DFT results

Au₇Pd₂Mg₂ in Immm; DFT (r2SCAN); resistivity times mean free path along worst axis 20.7 ×10⁻¹⁶ Ω m²
Na₃BiO(OH)₄·2H₂O in P1̄; r2SCAN+rVV10; mean Bader charge (Na) 0.87 e; mean Bader charge (Bi) 1.85 e; mean Bader charge (O) -1.31 e; mean Bader charge (H) 0.59 e
TiWAs4 in Cm; DFT (r2SCAN); volume 17 Å³ per atom
K2CeAcO4 in P2/m; r2SCAN+U; formation energy -2.9 eV per atom
SnU₃Tl₃S₈ in R3̄m; hybrid DFT (HSE06); computed band gap 0.7 eV
InBa₂Si in Amm2; DFT (r2SCAN); resistivity times mean free path along worst axis 142 ×10⁻¹⁶ Ω m²
RhAsP in P2₁/c; DFT (r2SCAN); electrons per atom (filled shells, P 3p) 3.4; band centre from the valence band top (filled shells, P 3p) -3.97 eV
MnKRbCl₆ in P312; r2SCAN+U+rVV10 shifted to the HSE06 gap; computed onset above band gap 0.13 eV; onset of direct absorption at 10 per μm 2.88 eV; direct absorption at 589 nm 0.00 per μm; efficiency of an ideal solar cell 0.5 μm thick by direct absorption 12.3 %
Fe2Pd8Sn in C2/m; DFT (r2SCAN); states at the Fermi level per eV per atom of its element (Fe 3d) 0.85; states at the Fermi level per eV per atom of its element (Pd 4d) 0.29; states at the Fermi level per eV per atom of its element (Sn 5s) 0.087; states at the Fermi level per eV per atom of its element (Sn 5p) 0.35
Sr6Pd3Ga in P21/m; DFT (r2SCAN); plasma frequency 1.76 eV; rms Fermi velocity 2.81 ×10⁵ m/s; resistivity times mean free path 49.8 ×10⁻¹⁶ Ω m²; lowest plasma frequency 1.32 eV; highest plasma frequency 2.15 eV; resistivity times mean free path along best axis 36.5 ×10⁻¹⁶ Ω m²
AuRh₃Sc₄ in P4/mmm; DFT (r2SCAN); bulk modulus 139 GPa
SnNi in Pbam; DFT (r2SCAN); states at the Fermi level 0.33 per eV per atom
C₃H₅N in Pnma; r2SCAN+rVV10 shifted to the HSE06 gap; refractive index at long wavelengths 1.57; electronic permittivity 2.46; refractive index at 589 nm 1.58; birefringence at long wavelengths 0.220; birefringence at 589 nm 0.232; Abbe number 58
WRu2P in P4/mmm; DFT (r2SCAN); field gradient Vzz (W) 5.26 ×10²¹ V/m²; field gradient's asymmetry (W) 0.00; field gradient Vzz (Ru) -1.76 ×10²¹ V/m²; field gradient's asymmetry (Ru) 0.00; quadrupole coupling size (Ru) 19.6 MHz; highest NQR line (Ru) 5.88 MHz
ordered Ba₀.₇₅Ca₀.₂₅S in P4/mmm; r2SCAN+rVV10; energy above hull 70 meV/atom; cohesive energy 5.04 eV/atom; density 3.95 g/cm³
FeNi2Pt in I-4m2; DFT (r2SCAN); unscreened plasma energy of free electrons 5.67 eV; least unscreened plasma energy over polarisations 5.60 eV; plasmonic quality −ε1/ε2 at 633 nm 0.17; sunlight absorbed by an opaque piece 33 %; daylight through a 10 nm film 14 %; width of hyperbolic range 0.00 eV